DFT results

DFT (r2SCAN) run on Rh4GaGe3 (R3, No. 146) finished: interband ε2 (3 eV) = 14, interband ε2 (5 eV) = 11
DFT (r2SCAN) run on MnPt6Ge (P4/mmm, No. 123) finished: quadrupole coupling size (Ge) = 0.638 MHz, highest NQR line (Ge) = 0.106 MHz
DFT (r2SCAN) run on CeDyS3 (Pnma, No. 62) (remark: 4f levels left out; 4f moments left out) finished: gap slope with pressure = -74.2 meV/GPa, theoretical gap slope with log volume = 5.77 eV, theoretical least direct gap slope with log volume = 1.86 eV, log moment slope with log volume = 0.16, hydrostatic bulk modulus = 77.8 GPa
DFT (r2SCAN) run on KGdCuO3 (C2/m, No. 12) finished: nearest neighbours (Cu–O) = 1.92 Å, nearest neighbours (Gd–O) = 2.30 Å, nearest neighbours (K–O) = 2.65 Å
DFT (r2SCAN) run on SrAg8In3 (R3m, No. 160) finished: permittivity at 633 nm (ε1) = -18, permittivity at 633 nm (ε2) = 18
r2SCAN+U run on Rb2UBr6 (P2_1/c, No. 14) finished: band centre from the valence band top (filled shells, Br 4p) = -1.80 eV
r2SCAN+U run on Tl3NpI2Br6 (C2/m, No. 12) finished: electrons per atom (filled shells, Tl 6s) = 1.9, band centre from the valence band top (filled shells, Tl 6s) = -4.28 eV, electrons per atom (filled shells, Tl 6p) = 0.9, electrons per atom (filled shells, Np 6d) = 2.2, electrons per atom (filled shells, Np 5f) = 3.8, band centre from the valence band top (filled shells, Np 5f) = -1.99 eV
DFT (r2SCAN) run on YbZnPb (P6_3mc, No. 186) finished: absorption of a small sphere in water (400 to 700 nm) = 9.1 μm²/μm³, absorption of a small sphere in water (700 to 1350 nm) = 3.9 μm²/μm³
DFT (r2SCAN) run on Sc6RuRh5 (Cmmm, No. 65) finished: absorption of a small sphere in water (400 to 700 nm) = 21 μm²/μm³, absorption of a small sphere in water (700 to 1350 nm) = 5.0 μm²/μm³
r2SCAN+rVV10 run on C22H14O (P-1) finished: distance to the next valence band = 0.03 eV
DFT (r2SCAN) run on TlPb2InF8 (P2/m, No. 10) finished: theoretical least direct gap = 3.76 eV, theoretical band gap with spin-orbit coupling = 3.42 eV
DFT (r2SCAN) run on SrCo2Sb2 (I4/mmm, No. 139) finished: site moments (Co) = 1.04 μB